Computed values

monoclinic SnGe₅Si (P2₁) by r²SCAN => calculated direct gap E_g^dir 0.23 eV